First-principles data

Crystal  Case  Theory  Remark  Result
monoclinic (P21/c) HfO2 with Mg on 6.25% of the cation sites and Mo on 6.25% of the cation sites  stress-free, one quasi-random Hf28Mg2Mo2O64 cell  HSE06  -  orientationally averaged static dielectric constant, clamped cell 19.1; smallest principal static relative permittivity, strain-clamped 15.3; intermediate principal component of the static permittivity tensor (clamped) 20.3; largest principal static dielectric constant at fixed strain 21.8
BaO in the rock-salt structure with Mg occupying 1 of the 16 Ba sites in the cell  stress-free, space group R3m, pseudocubic axes a ≤ b ≤ c, single domain at 0 K and fixed strain  r2SCAN+rVV10 with PBEsol's Born charges and ε∞  this method missed its lab check; the cell is polar, so this may be a frozen ferroelectric's response  average static permittivity ⟨εs⟩ 34.9; static dielectric constant along a 34.9; static permittivity εb 34.9; εc(0) 34.9
tetragonal (P42/nmc) ZrO2 with Y on 12.5% of the cation sites, Si on 6.25% of the cation sites and compensating vacancies on 3.12% of the O sites  stress-free, one quasi-random Zr26Y4Si2O62 cell  HSE06  the same calculation in r2SCAN+rVV10 missed its lab check; the tetragonal cell is distorted, and is tetragonal only on average  orientationally averaged static dielectric constant, clamped cell 29.1; smallest principal static relative permittivity, strain-clamped 24.5; intermediate principal component of the static permittivity tensor (clamped) 28.1; largest principal static dielectric constant at fixed strain 34.8
strontium-doped tetragonal HfO₂ (P42/nmc), 3.12% of cation sites, with O vacancies on 1.56% (compensating) plus 1.56% (uncompensated) of O sites  stress-free, one quasi-random Hf31SrO62 cell  PBEsol  the same calculation in r2SCAN+rVV10 missed its lab check; the tetragonal cell is distorted, and is tetragonal only on average  orientationally averaged static dielectric constant, clamped cell 29.4; smallest principal static relative permittivity, strain-clamped 22.7; intermediate principal component of the static permittivity tensor (clamped) 31.6; largest principal static dielectric constant at fixed strain 33.8